Simulation summary

Compound & Space group & Case & Method & Remark & Result & measured \\
\hline
alpha-quartz SiO2(0001) & P3_221, #154 & 9.2 Å film & GGA-PBEsol & - & ionization energy 8.42 eV & SiO2 (amorphous): ionisation energy 9.4 eV \\
GaAlP2 & I-42d, #122 & - & PET-OMat-S (machine-learned potential) & - & formation energy -0.52 eV/atom & - \\
PdNi3(110) & Pmmm, #47 & 6.2 Å film & GGA-PBEsol & - & surface energy 2.02 J/m2 & - \\
zinc-blende SiGe & F-43m & neutral Ge vacancy, 32-atom cell & DFT-LDA & - & mean outward shift of the defect site's first shell of neighbours -0.274 Å; largest shift of a host atom 0.274 Å & - \\
Ni2In3 & P-3m1 & (0001) surface, 16.1 Å film & r2SCAN+SOC & - & work function 4.30 eV & - \\
Al2Si2O7(001) & C2/c, #15 & 13.2 Å film & PBE0@PBE & - & calculated smallest direct gap 7.187 eV & - \\
CaMgTe4 & P2_1/c, #14 & - & GGA-PBE & - & hole mass (harmonic mean over directions) 0.528 m_e & - \\
Cd5ZnO6 & P-3m1 & - & r2SCAN meta-GGA & - & lattice constant a 3.282 Å; lattice constant c 16.19 Å & - \\
AlBN2 & Pmc21 & (010) surface, 5.0 Å film & GGA-PBE & - & electron affinity 3.22 eV & - \\
W2Mo & - & (001)-cut slab, about 14 Å thick, with Ru for the outermost W & GGA-PBEsol & - & density of states within about 0.2 eV of the Fermi level 0.744 states/eV per atom & - \\
PAsO4 & - & O-site F (site 1 of 3) in a sheet, 1 in 16 & GGA-PBE & doubtful & electron affinity 4.37 eV & - \\
HfZrO4 & Pc & - & GGA-PBEsol & - & shortest distance between two atoms 2.031 Å & - \\
TiZrNTe2 & R3m & - & optB88-vdW & doubtful: it includes the strain energy of another functional's geometry & formation energy -1.13 eV/atom & - \\
YSc4AlN6 & C2/m, #12 & - & PET-MAD-S 1.6 (machine-learned potential) & - & transverse speed of sound in a polycrystal 5.590 km/s; elastic Debye temperature 815.4 K & - \\
Ge2SiN4 & R3m & Ga substituting for Si (6-fold site), 1 in 4 & GGA-PBEsol & doubtful: the moment doesn't fit the electron count, so bands are partly filled on this k-mesh & net spin moment of the cell 0.602 μB; largest spin moment on one atom 0.049 μB & - \\
Fe3N & P6_322, #182 & neutral C at an interstitial site, 24-atom cell, N-rich & optB88-vdW & doubtful: it includes the strain energy of another functional's geometry & formation energy 0.62 eV & - \\
ZnTe & P6_3mc, #186 & neutral Zn vacancy (site 1 of 3), 36-atom cell & GGA-PBEsol & - & calculated widest gap near the Fermi level 1.040 eV; calculated gap between filled and empty levels 0.000 eV & undoped ZnTe (phase not stated): band gap 2.26 eV (300 K, direct; zincblende and wurtzite not distinguished) \\
Al3GaSb4 & P-43m & - & GGA-PBE & - & highest zone-centre vibration of the computed cell 319.2 cm⁻¹; energy of mixing from AlSb and GaSb in the F-43m structure 2.577 meV/atom & - \\
ScInGa2Al4P8 & Pm & - & GGA-PBEsol & - & formation energy -0.50 eV/atom & - \\
Si2GeSn & R3m & (11-20) surface, 8.1 Å film, hydrogen-capped & GGA-PBE & - & ionization energy 4.57 eV & - \\
LiBiCl2Br2 & Cmmm & neutral Br-on-Cl antisite, 24-atom cell, from the pure elements & DFT-LDA & doubtful: it includes the strain energy of another functional's geometry & formation energy 0.22 eV & - \\
Al3P2As & I-4m2, #119 & Al-site Ge (next to 4 P), 1 in 15 & SCAN & - & calculated widest gap near the Fermi level 1.738 eV; calculated gap between filled and empty levels 0.000 eV & - \\
Cd2SnGeO6 & R3, #146 & - & GGA-PBEsol & - & calculated band gap 0.87 eV & - \\
TaSi4C5 & Cm, #8 & - & MACE-MPA-0 (machine-learned potential) & - & volume 11.3 Å³/atom & - \\